Computed values

When HgBe4SSe4 (R3m, rhombohedral) is calculated with hybrid DFT (HSE06), the calculated energy band gap is 1.58 eV. We ran r2SCAN+rVV10 on tetragonal Ruddlesden–Popper Ca3Mn2O7 (remark: not the ground state) and found that its magnetic moment is 0.50 Bohr magnetons per atom.